The Al(Si) defect in 4H-silicon carbide in P6₃mc (4H polytype, charge 0, spin 1/2, on the hexagonal site of Si, about C1 symmetry, nucleus: C with 4 Si at 1.89 to 1.90 Å, 6.07 Å from the atom with the most spin) was studied in HSE06 (remark: the cell is far too small for this state; sensitive to the k-mesh; rough, as it's sensitive to the k-mesh), where its isotropic ¹³C hyperfine coupling a equals 3.72 MHz and its axial ¹³C hyperfine coupling b (A∥ = a + 2b) equals 5.53 MHz.